Computed values

* Zr substituting for Ru at the Σ3 (111)[1-10] symmetric tilt grain boundary in CsCl-type RuAl, substituting for Ru 2.6 Å from the boundary plane, one solute atom per 0.62 nm²: r²SCAN (remark: not checked against measurements) segregation energy from a substitutional site in bulk RuAl (negative if bound) -0.26 eV